Compound & Case & Method & Remark & Result \\
\hline
clean TiN(100) & reaction Mo(CO)6 → Mo(CO)5* + CO* at a full inhibitor layer of ethanol (bound by EtOH → C2H5O* + ½ H2; 6.7 per nm²), cell footprint 1.78 nm² & rev-vdW-DF2//r2SCAN+rVV10 & not checked against measurements & energy change of reaction from isolated reactants to adsorbed products 0.65 eV \\
a-SiO$_2$ surface covered with fluorine at 4.1 atoms/nm² & reaction F* + Hf(MeCp)2Me(OMe) → OMe* + Hf(MeCp)2MeF (Hf(MeCp)2Me(OMe) = methoxo(methyl)bis(methylcyclopentadienyl)hafnium), cell footprint 1.45 nm² & rev-vdW-DF2//r2SCAN+rVV10 & not checked against measurements; one patch of a glass that a learned potential made; the slab has a lower form & energy change of reaction from isolated reactants to adsorbed products -0.78 eV; reaction energy including product desorption, relative to the separated reactants -0.22 eV; product desorption energy 0.56 eV \\